With r²SCAN, we obtain for Ga16Hf6Pd7 (Fm-3m) an optical absorption per unit volume of a small spherical particle in water between 400 and 700 nm of 12 μm²/μm³ and an optical absorption per unit volume of a small spherical particle in water between 700 and 1350 nm of 3.5 μm²/μm³.